Within DFT-r2SCAN, orthorhombic BiMg2O6P (space group No. 63) is found to have a bulk elastic modulus of 97 GPa.
Within r2SCAN+rVV10, cubic InY4Te3 (space group No. 221) is found to have a bulk elastic modulus of 64 GPa.
Within DFT-r2SCAN, monoclinic PdTb6Se5 (space group No. 12) is found to have a bulk elastic modulus of 75 GPa.
monoclinic Al18Ni9FeMn8 (space group No. 12) was studied in DFT-r2SCAN, where its bulk elastic modulus equals 120 GPa.
Within r2SCAN+rVV10, orthorhombic CoNiCuS4 (space group No. 74) is found to have a bulk elastic modulus of 123 GPa.
V6CoNi (space group Pm-3) was studied in DFT-r2SCAN, where its bulk elastic modulus equals 222 GPa.
Within DFT-r2SCAN, cubic Ir4Cu3CaO12 (space group No. 204) is found to have a bulk elastic modulus of 241 GPa.
orthorhombic TiAsTe (space group No. 71) was studied in DFT-PBEsol, where its bulk elastic modulus equals 97 GPa.
Within DFT-r2SCAN, monoclinic Mn3BaO6 (space group No. 12) is found to have a bulk elastic modulus of 140 GPa.
Within DFT-r2SCAN, triclinic Nb2Sr6O11 (space group No. 1) is found to have a bulk elastic modulus of 99 GPa.
Sc3Ni2In4 (space group P-6) was studied in DFT-r2SCAN, where its bulk elastic modulus equals 92 GPa.
Within DFT-r2SCAN, rhombohedral Au3Rb3As2 (space group No. 166) is found to have a bulk elastic modulus of 22 GPa.
AgHg2InSe4 (space group Cm) was studied in r2SCAN+rVV10, where its bulk elastic modulus equals 45 GPa.
TaNb2Au (space group Cmmm) was studied in DFT-r2SCAN, where its bulk elastic modulus equals 187 GPa.
Within DFT-r2SCAN, Ba3Y2O6 (space group I4/mmm) is found to have a bulk elastic modulus of 91 GPa.
Within DFT-r2SCAN, La3Mg5 (space group Cmmm) is found to have a bulk elastic modulus of 34 GPa.